Computed values

Calculations on the neutral point defect V_{O} in Ba₂ZrTiO₆ (space group Fm3̄m, no. 225) (40-atom cell) with DFT-PBEsol (remark: doubtful: the moment doesn't fit the electron count, so bands are partly filled on this k-mesh) yield a total magnetization of the cell of 1.265 μ_B and a largest atomic spin magnetic moment of 0.143 μ_B.
Calculations on a neutral Sr vacancy in scheelite SrWO4 (space group I41/a) (24-atom cell) with DFT-PBE yield a total magnetization of the cell of 2 μ_B and a largest atomic spin magnetic moment of 0.157 μ_B.
Calculations on the point defect W_{V} in GaVC₂ (space group R3m, no. 160) (1 in 7) with DFT-PBEsol (remark: doubtful) yield a total magnetization of the cell of 0.250 μ_B and a largest atomic spin magnetic moment of 0.034 μ_B.
Calculations on a neutral Ge vacancy (site 2 of 15) in Ge15Si (space group P3m1) (48-atom cell) with PW91 (remark: doubtful) yield a total magnetization of the cell of 0.478 μ_B and a largest atomic spin magnetic moment of 0.082 μ_B.